First-principles data

Formula; Case; Functional; Remark; Isotropic hyperfine constant a of iron-57 [MHz]; Anisotropic ⁵⁷Fe hyperfine coupling constant b (A∥ = a + 2b) [MHz]
wurtzite gallium mononitride; Fe-S pair (FeGa–SN), charge 0, spin 2, about Cs symmetry, nucleus: Fe with 3 N at 1.97 to 2.05 Å and 1 S at 2.29 Å, part of the defect and with the most spin; HSE06; "transition-metal guests' couplings missed their lab check; the orbital term is left out, and may be large"; -9.10; 5.68